Simulation summary

a rutile TiO₂ supercell (8 formula units) containing 1 oxygen vacancy and 2 Ga substituting for Ti (lowest arrangement found, (110) film clamped to the lattice of MoO2, space group P1, the ideal rutile cell's axes a ≤ b, single domain at 0 K and fixed strain) was studied in DFT-LDA (remark: the same calculation in r2SCAN+rVV10 missed its lab check; for one orientation of the dopants; the cell is polar, so this may be a frozen ferroelectric's response; undoped rutile TiO2 comes out much too soft), where its lowest principal static k-value equals 32.3, its intermediate principal static dielectric constant equals 35.4 and its static relative permittivity ε_r (maximum principal value) equals 78.1.

perovskite SrTiO3 ((111) film clamped to the lattice of LaNiO3, space group C2/m, pseudocubic axes a ≤ b ≤ c, single domain at 0 K and fixed strain) was studied in r²SCAN+rVV10 with PBEsol's Born charges and ε∞ (remark: this method missed its lab check; functionals disagree over twofold along one direction; omits the quantum motion that keeps real SrTiO3 non-polar), where its lowest principal static k-value equals 167, its intermediate principal static dielectric constant equals 188 and its static relative permittivity ε_r (maximum principal value) equals 388.

rutile TiO₂ codoped with 2 Sc_Ti and 2 Sb_Ti per 8 f.u. (lowest arrangement found, stress-free, space group C2/m, the ideal rutile cell's axes a ≤ b, single domain at 0 K and fixed strain) was studied in r²SCAN+rVV10 with PBEsol's Born charges and ε∞ (remark: this method missed its lab check; undoped rutile TiO2 comes out much too soft), where its lowest principal static k-value equals 31.8, its intermediate principal static dielectric constant equals 35.3 and its static relative permittivity ε_r (maximum principal value) equals 59.2.

Within DFT (PBEsol), perovskite-phase SrTiO₃ with La occupying 1 of the Sr sites and Al occupying 1 of the Ti sites in 4 formula units (lowest arrangement found, (110) film at -2% biaxial strain, space group Pm, pseudocubic axes a ≤ b, single domain at 0 K and fixed strain) (remark: the same calculation in r2SCAN+rVV10 missed its lab check; for one orientation of the dopants; the cell is polar, so this may be a frozen ferroelectric's response; its symmetry isn't settled; omits the quantum motion that keeps real SrTiO3 non-polar) is found to have a lowest principal static k-value of 44.6, an intermediate principal static dielectric constant of 81.0 and a static relative permittivity ε_r (maximum principal value) of 105.